First-principles data

Crystal & Space group & Case & Theory & Remark & Result \\
\hline
InAlO$_{3}$ & R32, no. 155 & -1.2% biaxial strain in the (10-10) plane & PBE & - & volume 11 Å³/atom \\
HfTi3O8 & P-42m & on the lattice of HfZr3O8 & PBEsol & without LO-TO splitting & highest zone-center phonon frequency 699 cm-1 \\